First-principles data

Compound, Symmetry, System, Theory, Remark, Result
TiSn₃S₂Se₆, No. 156, "Ti_Sn[0] (site 2 of 3), 36-atom cell", rVV10, doubtful, net spin magnetization integrated over the cell 0.210 Bohr magnetons; maximum spin magnetic moment on a single atom 0.019 Bohr magnetons
magnesium zinc tin oxide (MgZn₃Sn₂O₈), No. 12, "N_O (next to 1 Mg, 2 Sn and 1 Zn), 1 in 16", DFT (r2SCAN), -, net spin magnetization integrated over the cell 1 Bohr magnetons; maximum spin magnetic moment on a single atom 0.673 Bohr magnetons
In₃Ga₄P₆As, No. 8, "v_In[0] (site 3 of 3), 28-atom cell", DFT (PBEsol), "doubtful: the moment doesn't fit the electron count, so bands are partly filled on this k-mesh", net spin magnetization integrated over the cell 0.658 Bohr magnetons; maximum spin magnetic moment on a single atom 0.158 Bohr magnetons
strontium indate, No. 227, "N_O, 1 in 16", PBEsol+SOC, -, net spin magnetization integrated over the cell 0.999 Bohr magnetons; maximum spin magnetic moment on a single atom 0.517 Bohr magnetons; magnitude of the largest atomic orbital magnetic moment 0.008 Bohr magnetons
β-magnesium molybdate, -, "Sb_Mo (site 2 of 2), 1 in 4", LDA+U, -, net spin magnetization integrated over the cell 1 Bohr magnetons; maximum spin magnetic moment on a single atom 0.299 Bohr magnetons
monoclinic strontium orthosilicate, -, "Ag_Sr (8-fold site), 1 in 8", DFT (PBEsol), -, net spin magnetization integrated over the cell 1 Bohr magnetons; maximum spin magnetic moment on a single atom 0.404 Bohr magnetons
cristobalite-type germania, No. 92, "Ir_Ge, 1 in 8", DFT (PBEsol), -, net spin magnetization integrated over the cell 0.999 Bohr magnetons; maximum spin magnetic moment on a single atom 0.606 Bohr magnetons
SiC₂N₄, No. 224, "Ir_Si, 1 in 8", DFT (r2SCAN), -, net spin magnetization integrated over the cell 1 Bohr magnetons; maximum spin magnetic moment on a single atom 0.490 Bohr magnetons
In₆GaNAs₆, No. 1, "As_In[0] (site 3 of 6), 42-atom cell", DFT (PBEsol), doubtful, net spin magnetization integrated over the cell 0.220 Bohr magnetons; maximum spin magnetic moment on a single atom 0.036 Bohr magnetons
copper indium aluminum oxide (Cu₄In₃AlO₈), No. 12, "v_Cu[0] (2-fold site), 32-atom cell", DFT (PBEsol), -, net spin magnetization integrated over the cell 1 Bohr magnetons; maximum spin magnetic moment on a single atom 0.129 Bohr magnetons
cristobalite-like GeSe2, I-42d, "Ta substituting for Ge, 1 in 10", DFT (PBEsol), -, net spin magnetization integrated over the cell 1 Bohr magnetons; maximum spin magnetic moment on a single atom 0.383 Bohr magnetons
Na5PuO6, C2/m, "neutral Pu-on-Na antisite (site 2 of 3), 36-atom cell", DFT (PBEsol), -, net spin magnetization integrated over the cell 10 Bohr magnetons